{"compound": "cubic CdSe (cadmium selenide)", "space_group": "No. 225", "method": "DFT-r2SCAN", "D_calc [g/cc]": 6.92, "decomposition energy (negative if stable) [meV atom⁻¹]": 104, "cohesive energy [eV/atom]": 2.46, "measured": "CdSe (P63mc): density = 5.66 g/cm³, cohesive energy = 484 kJ/mol (heats of formation)"}
{"compound": "Cu9Fe9S16", "space_group": "P-42m", "method": "DFT-r2SCAN", "D_calc [g/cc]": 4.44, "decomposition energy (negative if stable) [meV atom⁻¹]": 32, "cohesive energy [eV/atom]": 4.14, "DOS at E_F [per eV per atom]": 0.27, "measured": "density = 4.36 g/cm³ (mooihoekite, tetragonal)"}
{"compound": "TaMnGe", "space_group": "P-62m", "method": "DFT-r2SCAN", "D_calc [g/cc]": 11.40, "decomposition energy (negative if stable) [meV atom⁻¹]": -35, "cohesive energy [eV/atom]": 5.36, "DOS at E_F [per eV per atom]": 0.40}
{"compound": "orthorhombic RhAsSe", "space_group": "No. 61", "method": "DFT-r2SCAN", "D_calc [g/cc]": 7.87, "decomposition energy (negative if stable) [meV atom⁻¹]": 17, "cohesive energy [eV/atom]": 4.26, "measured": "RhAsSe (pyrite type, Pa-3): density = 8.16 g/cm³ (298 K, X-ray density)"}